crystal & symmetry & case & theory & near-Fermi-level density of states (DOS, window half-width ≈ 0.2 eV) [states/eV per atom] \\
\hline
IrCu2Al4 & Cmmm & - & r²SCAN+SOC & 0.227 \\
Hf$_2$CSe MAX phase & - & (0001) plane strained biaxially by +2.4%, remaining dimensions unchanged & rev-vdW-DF2 & 0.190 \\